Calculated properties

| compound | space group | case | theory | remark | result |
|---|---|---|---|---|---|
| Mn3Co | Fm-3m | (110) surface, 6.0 Å film | PBEsol+DMFT | - | largest lasting moment of a d shell in the paramagnet 3.818 μB; largest instantaneous moment of a d shell 3.903 μB |
| Sc2Ge2Se5 | Cm | (010) surface, 10.9 Å film | HISS | - | calculated smallest direct gap 2.474 eV |
| tetragonal CdZn2HgTe4 | I-4, No. 82 | - | PBEsol | - | formation energy -0.3 eV/atom |
| rhombohedral NaGdSe2 | R-3m, No. 166 | (11-20) facet, thickness t = 4.1 Å | r2SCAN | - | ionization energy 5.6 eV |
| Sr2CdPAs | Cmc21 | - | PET-MAD-S 1.6+D3(BJ) (machine-learned potential) | - | shear modulus (Hill average) 28.45 GPa; Young's modulus (Hill average) 70.84 GPa; Poisson's ratio (Hill average) 0.245; longitudinal speed of sound in a polycrystal 4.198 km/s; transverse speed of sound in a polycrystal 2.439 km/s; elastic Debye temperature 267.5 K |
| monoclinic ScSb3Se4TeS | Pm, No. 6 | - | PET-OMat-S+D3(BJ) (machine-learned potential) | - | formation energy -0.6 eV/atom |
| Ag4CdGe2S7 | Cc | Zn substituting for Ge (site 2 of 2), 1 in 4 | PBEsol | - | calculated widest gap near the Fermi level 0.689 eV; calculated gap between filled and empty levels 0.000 eV |
| rhombohedral In8BiAs9 | R3m, No. 160 | well-separated dopants | r2SCAN | doubtful | net spin moment of the cell 0.250 μB; largest spin moment on one atom 0.023 μB; interaction energy of the pair (negative for attraction) -0.042 eV |
| orthorhombic CsRbPdS2 | Imm2, No. 44 | - | HSE06 | - | calculated band gap 2.2 eV |
| tetragonal BaPd2InAl | P4/nmm, No. 129 | (100) facet, thickness t = 9.1 Å | HSE06 | - | work function 3.2 eV |
| orthorhombic copper(III) oxide (Cu2O3) | Fdd2, No. 43 | (010) facet, thickness t = 11.9 Å | PBEsol | - | work function 6.7 eV |
| tetragonal ordered Ta0.375Nb0.625 | P4/mmm, No. 123 | (110) facet, thickness t = 4.6 Å | r2SCAN+D3(BJ)-ATM | doubtful: it includes the strain energy of another functional's geometry | surface energy 2.6 J/m2 |